[harmonic transition-state theory on optB88-vdW//rev-vdW-DF2] surface reaction (CH3)3CNH2_ads → CH3C(CH2)(CH3)NH2_ads + H_ads on Mo(110) with 5.3 × 10¹⁴ cm⁻² of preadsorbed I, surface cell area 1.12 nm² (remark: the same calculation in rev-vdW-DF2 missed its lab check on clean surfaces' barriers; may be too fast, as any rise to the separated fragments isn't counted): log10 of the forward rate constant in s⁻¹ (200 °C) = 2.7, log10 of the forward rate constant in s⁻¹ (300 °C) = 4.4, log10 of the forward rate constant in s⁻¹ (400 °C) = 5.5
[harmonic transition-state theory on RPBE//rev-vdW-DF2] dissociation step *CCHCHCO → *CHCHC + *CO on the (100) facet of Ir: log10 of the forward rate constant in s⁻¹ (200 °C) = 5.5, log10 of the forward rate constant in s⁻¹ (300 °C) = 6.9, log10 of the forward rate constant in s⁻¹ (400 °C) = 7.9, log10 of the backward rate constant in s⁻¹ (300 °C, per site at unit coverages) = -1.4
[harmonic transition-state theory on r2SCAN+rVV10//rev-vdW-DF2] cleavage of cyclo[CH(SiI2)CHCHCHCH]* to cyclo[CH(SiI)CHCHCHCH]* + I* on C49-TiSi2(021), Si termination, with axis lengths a < c < b (remark: the same calculation in rev-vdW-DF2 missed its lab check on barriers): log10 of the forward rate constant in s⁻¹ (200 °C) = 12.4, log10 of the forward rate constant in s⁻¹ (300 °C) = 12.6, log10 of the forward rate constant in s⁻¹ (400 °C) = 12.7, log10 of the backward rate constant in s⁻¹ (300 °C, per site at unit coverages) = 1.6
[harmonic transition-state theory on optB88-vdW//rev-vdW-DF2] SiI2OH_ads → SiIOH_ads + I_ads on silicon-terminated Mo5Si3(110) (remark: the same calculation in rev-vdW-DF2 missed its lab check on barriers): log10 of the forward rate constant in s⁻¹ (200 °C) = 9.1, log10 of the forward rate constant in s⁻¹ (300 °C) = 9.7, log10 of the forward rate constant in s⁻¹ (400 °C) = 10.1, log10 of the backward rate constant in s⁻¹ (300 °C, per site at unit coverages) = 1.6
[harmonic transition-state theory on RPBE//rev-vdW-DF2] decomposition of CO2* to CO* + O* on Ni/Si-terminated NiSi(111) preloaded with 8.6 CO/nm², surface cell area 1.16 nm² (remark: the layer rearranges into a higher form than its reference, and a lower one may exist; the reactant is unbound in this method, so this means little): log10 of the forward rate constant in s⁻¹ (200 °C) = 8.4, log10 of the forward rate constant in s⁻¹ (300 °C) = 9.2, log10 of the forward rate constant in s⁻¹ (400 °C) = 9.8
[harmonic transition-state theory on r2SCAN+rVV10//rev-vdW-DF2] reaction Ti(N(CH3)2)2Cl2* → Ti(N(CH3)2)Cl2* + N(CH3)2* on Al-terminated Al3Ti(110) precovered with 2.9 N(CH3)2 per nm², surface cell area 1.4 nm² (remark: the same calculation in rev-vdW-DF2 missed its lab check on clean surfaces' barriers; the layer rearranges into a higher form than its reference, and a lower one may exist; may include the slab's own magnetism; may be too fast, as any rise to the separated fragments isn't counted): log10 of the forward rate constant in s⁻¹ (200 °C) = 0.7, log10 of the forward rate constant in s⁻¹ (300 °C) = 2.7, log10 of the forward rate constant in s⁻¹ (400 °C) = 4.0
[harmonic transition-state theory on RPBE//rev-vdW-DF2] dissociation step *Al(CH3)3 → *Al(CH3)2 + *CH3 on the (111) facet of Pt (remark: a bond is so stretched that an adsorbate may be little more than its pieces; a reactant or product has no intact minimum; further bonds break past the saddle): log10 of the forward rate constant in s⁻¹ (200 °C) = 12.1, log10 of the forward rate constant in s⁻¹ (300 °C) = 12.2, log10 of the forward rate constant in s⁻¹ (400 °C) = 12.2
[harmonic transition-state theory on RPBE//rev-vdW-DF2] reaction Sc(Me-amd)Cp2* → Sc(Me-amd)(Cp)* + (Cp)* on Al/Sc-terminated Al3Sc(111) precovered with 3.4 C2H5 per nm², 2.03 nm² cell, Me-amd: N,N'-dimethylacetamidinate (remark: may be too fast, as any rise to the separated fragments isn't counted; the reactant is unbound in this method, so this means little): log10 of the forward rate constant in s⁻¹ (200 °C) = -14.2, log10 of the forward rate constant in s⁻¹ (300 °C) = -9.7, log10 of the forward rate constant in s⁻¹ (400 °C) = -6.5
[harmonic transition-state theory on RPBE//rev-vdW-DF2] elementary step Rh(MeNC(Me)NMe)(CO)2* → Rh(CH3NC(CH3)NCH2)(CO)2* + H* on an Al-precovered (11.4 nm⁻²) Rh(111) slab, 1.57 nm² cell, Me-amd: N,N'-dimethylacetamidinate (remark: the surface itself rearranges; the layer rearranges into a higher form than its reference, and a lower one may exist; an adsorbed state may be short-lived; it may split as it lands; the layer has a lower arrangement that the search missed; the search may have missed a lower arrangement of the layer; may be too fast, as any rise to the separated fragments isn't counted): log10 of the forward rate constant in s⁻¹ (200 °C) = 4.4, log10 of the forward rate constant in s⁻¹ (300 °C) = 5.8, log10 of the forward rate constant in s⁻¹ (400 °C) = 6.9
[harmonic transition-state theory on r2SCAN+rVV10//rev-vdW-DF2] dissociation of adsorbed Al(C2H5)2F into adsorbed Al(C2H5)F and C2H5 on the Al-terminated Ni2Al3(10-11) surface (remark: the same calculation in rev-vdW-DF2 missed its lab check on barriers): log10 of the forward rate constant in s⁻¹ (200 °C) = 9.5, log10 of the forward rate constant in s⁻¹ (300 °C) = 9.9, log10 of the forward rate constant in s⁻¹ (400 °C) = 10.2, log10 of the backward rate constant in s⁻¹ (300 °C, per site at unit coverages) = 6.8, log10 of the reaction probability per collision from the gas (300 °C) = 0.0
[harmonic transition-state theory on rev-vdW-DF2] elementary step SiH3Cl* → SiH3* + Cl* on the Cl-precovered (9.1 per nm²) Si-terminated NbSi2(10-12) surface, surface cell area 1.53 nm² (remark: this method missed its lab check on clean surfaces' barriers; the surface itself rearranges; the layer rearranges into a lower form than its reference; an adsorbed state may be short-lived; the layer has a lower arrangement that the search missed; the barrier may be too high, as the path starts above the reactants' lowest state; counts from the reactant's rearranged layer; the top may be too high, as its layer is in a higher form than the reactant's; the search may have missed a lower arrangement of the layer; may include a further rebuilding of the surface): log10 of the forward rate constant in s⁻¹ (200 °C) = -15.4, log10 of the forward rate constant in s⁻¹ (300 °C) = -10.8, log10 of the forward rate constant in s⁻¹ (400 °C) = -7.6
[harmonic transition-state theory on RPBE//rev-vdW-DF2] the reaction CH3N(CH3)CH2CH2NCH3* → CH3N(CH3)CH2CHNCH3* + H* on Al-terminated NiAl(100): log10 of the forward rate constant in s⁻¹ (200 °C) = 5.5, log10 of the forward rate constant in s⁻¹ (300 °C) = 6.9, log10 of the forward rate constant in s⁻¹ (400 °C) = 7.9, log10 of the backward rate constant in s⁻¹ (300 °C, per site at unit coverages) = 1.0
[harmonic transition-state theory on rev-vdW-DF2] dissociation of adsorbed Al(CH3)3Cl into adsorbed Al(CH3)2Cl and CH3 on the (101) surface of θ-CuAl2, Al/Cu-terminated (remark: this method missed its lab check on barriers): log10 of the forward rate constant in s⁻¹ (200 °C) = 10.8, log10 of the forward rate constant in s⁻¹ (300 °C) = 11.2, log10 of the forward rate constant in s⁻¹ (400 °C) = 11.4, log10 of the backward rate constant in s⁻¹ (300 °C, per site at unit coverages) = 4.8
[harmonic transition-state theory on optB88-vdW//rev-vdW-DF2] reaction Ta(NH2)Cp(CO)2* → TaCp(CO)2* + NH2* on N-terminated ε-TaN(10-11) (remark: the same calculation in rev-vdW-DF2 missed its lab check on barriers; further bonds break past the saddle): log10 of the forward rate constant in s⁻¹ (200 °C) = 8.1, log10 of the forward rate constant in s⁻¹ (300 °C) = 9.0, log10 of the forward rate constant in s⁻¹ (400 °C) = 9.6
[harmonic transition-state theory on RPBE//rev-vdW-DF2] H2O* → OH* + H* on Ru(10-15) precovered with 1.2 dmpd nm⁻², 1.69 nm² cell, dmpd: 2,4-dimethylpentadienyl: log10 of the forward rate constant in s⁻¹ (200 °C) = 6.2, log10 of the forward rate constant in s⁻¹ (300 °C) = 7.3, log10 of the forward rate constant in s⁻¹ (400 °C) = 8.1, log10 of the backward rate constant in s⁻¹ (300 °C, per site at unit coverages) = 0.5
[harmonic transition-state theory on optB88-vdW//rev-vdW-DF2] reaction SiH* → H* + Si* on Si/Ti-terminated Ti5Si3(0001) (remark: the same calculation in rev-vdW-DF2 missed its lab check on barriers; the program warned about an electronic state; the barrier may be too low, as DFT didn't follow the whole path): log10 of the forward rate constant in s⁻¹ (200 °C) = 10.3, log10 of the forward rate constant in s⁻¹ (300 °C) = 10.7, log10 of the forward rate constant in s⁻¹ (400 °C) = 11.1, log10 of the backward rate constant in s⁻¹ (300 °C, per site at unit coverages) = 3.3
[harmonic transition-state theory on RPBE//rev-vdW-DF2] reaction Al(CH3CH(CH2)CH3)3* → Al(CH3CH(CH2)CH3)2* + CH3CH(CH2)CH3* on Al/Cu-terminated η2-CuAl(001) (axes b < c < a) (remark: a pose with a barely broken bond is lower; the reactant is unbound in this method, so this means little): log10 of the forward rate constant in s⁻¹ (200 °C) = 8.6, log10 of the forward rate constant in s⁻¹ (300 °C) = 9.2, log10 of the forward rate constant in s⁻¹ (400 °C) = 9.7
[harmonic transition-state theory on RPBE//rev-vdW-DF2] SiCl4* dissociation into SiCl3* and Cl* on the Si-terminated (112) surface of tetragonal MoSi2 with 14.5 preadsorbed F atoms per nm², surface cell area 1.24 nm² (remark: the surface itself rearranges; the layer has a lower arrangement that the search missed; the saddle has no imaginary mode on a rigid slab; may include a further rebuilding of the surface; the saddle is mainly another motion than the bond's breaking; may be too fast, as any rise to the separated fragments isn't counted; the reactant is unbound in this method, so this means little): log10 of the forward rate constant in s⁻¹ (200 °C) = -30.8, log10 of the forward rate constant in s⁻¹ (300 °C) = -23.4, log10 of the forward rate constant in s⁻¹ (400 °C) = -18.3
[harmonic transition-state theory on rev-vdW-DF2] reaction Hf(MeCp)2(NH2)* → Hf(MeCp)2* + NH2* on Hf/N-terminated HfN(100) (remark: this method missed its lab check on barriers): log10 of the forward rate constant in s⁻¹ (200 °C) = 3.5, log10 of the forward rate constant in s⁻¹ (300 °C) = 5.3, log10 of the forward rate constant in s⁻¹ (400 °C) = 6.6, log10 of the backward rate constant in s⁻¹ (300 °C, per site at unit coverages) = 8.8
[harmonic transition-state theory on r2SCAN+rVV10//rev-vdW-DF2] reaction AlH(Cp)* → Al(Cp)* + H* on Al/Ir-terminated IrAl(110) (remark: the same calculation in rev-vdW-DF2 missed its lab check on barriers; an adsorbate's ring lies on the surface, and has nearly left its metal; DFT didn't follow the whole path): log10 of the forward rate constant in s⁻¹ (200 °C) = 6.0, log10 of the forward rate constant in s⁻¹ (300 °C) = 7.3, log10 of the forward rate constant in s⁻¹ (400 °C) = 8.1
[harmonic transition-state theory on rev-vdW-DF2] the reaction ZrCp2Cl2* + AlI3* → ZrCp2Cl* + AlClI3* on Al-terminated D023-ZrAl3(110) (remark: this method missed its lab check on barriers; a lower minimum lies just before the saddle; only an estimate, as no saddle converged; further bonds break past the saddle): log10 of the forward rate constant in s⁻¹ (200 °C, per site at unit coverages) = 6.9, log10 of the forward rate constant in s⁻¹ (300 °C, per site at unit coverages) = 8.1, log10 of the forward rate constant in s⁻¹ (400 °C, per site at unit coverages) = 8.9
[harmonic transition-state theory on RPBE//rev-vdW-DF2] the reaction SiH4* → SiH3* + H* on Si-terminated CoSi2(111) precovered with 6.3 CH2CHCH2 per nm², 1.12 nm² cell (remark: the surface itself rearranges; the barrier may be too high, as the path starts above the reactants' lowest state; the layer rearranges into a higher form than its reference, and a lower one may exist; the search may have missed a lower arrangement of the layer; the barrier may be too low, as DFT didn't follow the whole path; the reactant is unbound in this method, so this means little): log10 of the forward rate constant in s⁻¹ (200 °C) = -17.7, log10 of the forward rate constant in s⁻¹ (300 °C) = -12.7, log10 of the forward rate constant in s⁻¹ (400 °C) = -9.1
[harmonic transition-state theory on optB88-vdW//rev-vdW-DF2] the reaction Ru(dmbd)(CO)3* → Ru(dmbd)(CO)2* + CO* on Al-terminated RuAl(100) precovered with 14.9 Al per nm², 1.61 nm² cell, dmbd: 2,3-dimethylbutadiene (remark: the same calculation in rev-vdW-DF2 missed its lab check on clean surfaces' barriers; the surface itself rearranges; an adsorbed state may be short-lived; the saddle has no imaginary mode on a rigid slab; the layer is metastable; the saddle is mainly another motion than the bond's breaking; may be too fast, as any rise to the separated fragments isn't counted): log10 of the forward rate constant in s⁻¹ (200 °C) = 3.9, log10 of the forward rate constant in s⁻¹ (300 °C) = 5.4, log10 of the forward rate constant in s⁻¹ (400 °C) = 6.5
[harmonic transition-state theory on rev-vdW-DF2] the reaction Mo(NH2)I4* → Mo(HI)(NH)I3* on Mo/N-terminated β-Mo2N(001) (remark: this method missed its lab check on barriers; close to its periodic image, so may depend on the cell's size; only an estimate, as no saddle converged): log10 of the forward rate constant in s⁻¹ (200 °C) = -3.0, log10 of the forward rate constant in s⁻¹ (300 °C) = 0.1, log10 of the forward rate constant in s⁻¹ (400 °C) = 2.4